Calculated properties

* Y5Ge3O in P63/mcm, S_O defect, 1/4 substitution: SOGGA near-Fermi-level density of states (DOS, window half-width ≈ 0.4 eV) 0.432 states/eV per atom
* Sn5Ge5Si6 in P3m1, In substituting for Ge (site 5 of 5), 1 in 15: DFT (LDA) (remark: doubtful: it includes the strain energy of another functional's geometry) substitution energy E_sub 0.28 eV
* (010) VMo4 surface in C2/m, 6.6 Å slab: HSEsol+SOC (remark: doubtful: it includes the strain energy of another functional's geometry) surface energy per unit area 3.62 J/m2
* (010) CdSiPAs surface in Cc, 8.1 Å slab: DFT-r2SCAN surface energy per unit area 0.71 J/m2
* FeNiTi2O6 in R3: SevenNet-l3i5 (machine-learned potential) cell volume per atom 10.6 Å^3/atom
* Mg2Y2Cu in Ibam: DFT-HSE06 near-Fermi-level density of states (DOS, window half-width ≈ 0.2 eV) 0.577 states/eV per atom
* V4Fe4Ir5 in I4/m: DFT-r2SCAN formation energy from the elements -0.14 eV per atom
* Na2AuSn3 in P63/mmc: DFT-HSE06 computed HOMO-LUMO energy gap ΔE_HL 0.000 eV
* Ti2Mo2S5Te3 in P3m1, V_Te^0 defect (site 3 of 3), 36-atom supercell, elemental reference states: DFT (LDA) (remark: doubtful: it includes the strain energy of another functional's geometry) formation energy E_f 2.52 eV
* Ta4Nb3VC8 in P2/m, neutral O interstitial, 32-atom cell: HISS near-Fermi-level density of states (DOS, window half-width ≈ 0.4 eV) 0.255 states/eV per atom
* Mg5GaSn in P4/mmm, Zn substituting for Ga, 1 in 8: DFT-PBEsol (remark: doubtful) near-Fermi-level density of states (DOS, window half-width ≈ 0.4 eV) 0.289 states/eV per atom
* (010) TiW surface in Cmme, 9.1 Å slab: DFT-r2SCAN surface energy per unit area 2.59 J/m2
* ZrS in P4/nmm, Ir_Zr defect, 1/16 substitution: DFT-PBEsol near-Fermi-level density of states (DOS, window half-width ≈ 0.4 eV) 0.539 states/eV per atom
* (100) SrPdAl3 surface in I4mm, 13.0 Å slab: HSEsol (remark: doubtful) near-Fermi-level density of states (DOS, window half-width ≈ 0.2 eV) 0.407 states/eV per atom
* Ga5AlP5Sb in Pmm2: DFT-r2SCAN a-axis lattice constant 3.935 Å, b-axis lattice constant 3.939 Å, lattice parameter c 16.72 Å
* Sc4Ni5Zn in P4/mmm, V_Zn^0 defect, 40-atom supercell: DFT-HSE06 near-Fermi-level density of states (DOS, window half-width ≈ 0.4 eV) 0.471 states/eV per atom
* NbSn2S4Se2 in C2/m: HISS near-Fermi-level density of states (DOS, window half-width ≈ 0.2 eV) 0.154 states/eV per atom
* Sn6PbGeSi4 in C222: SOGGA cell volume per atom 28.4 Å^3/atom
* Mo3Al2C in P4132, Cd_Mo defect, 1/12 substitution: OFR2 near-Fermi-level density of states (DOS, window half-width ≈ 0.4 eV) 0.590 states/eV per atom
* Mg2ZnCdS4 in Cm: MS-B86bl computed VBM–CBM gap 2.72 eV
* Na2FeBr4 in Cmmm: DFT-PBEsol near-Fermi-level density of states (DOS, window half-width ≈ 0.4 eV) 0.469 states/eV per atom, DOS spin polarization near E_F -99.98 %, G_VRH 10.03 GPa, Hill-averaged Young's modulus 25.14 GPa, largest on-site spin moment 3.516 μB, VRH Poisson's ratio 0.253
* (100) TaNb2Al9 surface in C2/m, 12.8 Å slab: DFT (LDA) workfunction 4.04 eV
* MoAs2 in C2/m: DFT-PBEsol near-Fermi-level density of states (DOS, window half-width ≈ 0.2 eV) 0.348 states/eV per atom
* SrPt2CuSi2 in P-3m1, As_Si defect, 1/8 substitution: DFT-PBEsol (remark: doubtful: it relaxed to a cell whose proportions differ from the given one's by over 8%) near-Fermi-level density of states (DOS, window half-width ≈ 0.4 eV) 0.368 states/eV per atom